Simulation summary

According to DFT (r2SCAN), β-yttrium fluoride has a formation enthalpy of -4.49 eV per atom. In experiments on it, the formation enthalpy is -1770.8 kJ/mol, or -4.5883 eV/atom.

According to DFT (r2SCAN), hexagonal Nb3Se4 in No. 176 has a formation enthalpy of -1.03 eV per atom.

According to DFT (r2SCAN), a statistically disordered mixed crystal of Hf0.25Nb0.75B2 in No. 191 has a formation enthalpy of -0.83 eV per atom.

At the DFT (r2SCAN) level, a random alloy of Sc0.233Sr0.767Ge in Cmcm shows a formation enthalpy of -0.66 eV per atom.